monoclinic Nb2Mo2CN3 (space group P2/m)
functional: GGA-PBEsol
density of states within about 0.2 eV of the Fermi level: 0.272 states/eV per atom
shear modulus (Hill average): 208.9 GPa
Young's modulus (Hill average): 524.2 GPa
Poisson's ratio (Hill average): 0.254
longitudinal speed of sound in a polycrystal: 8.482 km/s
transverse speed of sound in a polycrystal: 4.868 km/s

cubic perovskite SrFeO3 (space group Pm-3m), +1.5% uniaxial strain along [001]
functional: r2SCAN+rVV10
density of states within about 0.2 eV of the Fermi level: 0.165 states/eV per atom
spin polarisation near the Fermi level: 14.83 %
largest spin moment on one atom: 3.363 μB
energy relative to the unstrained cell: 1.410 meV/atom
uniaxial stress, positive in tension: 2.917 GPa
measured: unstrained SrFeO3 (cubic perovskite, Pm-3m): ordered moment 2.7 μB (for Fe, spiral order, near-stoichiometric oxygen)

TiTaGe (space group Pmmn)
functional: WC
density of states within about 0.2 eV of the Fermi level: 0.673 states/eV per atom

cubic IrPtCuAl (space group F-43m)
functional: WC
density of states within about 0.2 eV of the Fermi level: 0.367 states/eV per atom
mean Fermi velocity: 5.981 10⁵ m/s

tetragonal MgPtGa3 (space group I4mm)
functional: r2SCAN+SOC
density of states within about 0.2 eV of the Fermi level: 0.317 states/eV per atom

hexagonal Ti4AuAsC2 (space group P-6m2)
functional: GGA-PBEsol
density of states within about 0.2 eV of the Fermi level: 0.692 states/eV per atom
shear modulus (Hill average): 48.48 GPa
Young's modulus (Hill average): 133.3 GPa
elastic constant C11: 222.2 GPa
elastic constant C12: 172.8 GPa
elastic constant C13: 126.4 GPa

rhombohedral Sc2SbAs (space group R-3m)
functional: HSE
density of states within about 0.2 eV of the Fermi level: 0.116 states/eV per atom

orthorhombic Cu5Ga (space group Cmmm)
functional: WC
density of states within about 0.2 eV of the Fermi level: 0.319 states/eV per atom